According to LDA, rock-salt silicon carbide (remark: doubtful: it includes the strain energy of another functional's geometry) has a structural energy difference relative to the P3m1 form of -142.3 meV per atom.
At the PBEsol level, Zn5S3Se2 in I-4m2 shows a cell volume per atom of 20.4 Å³/atom.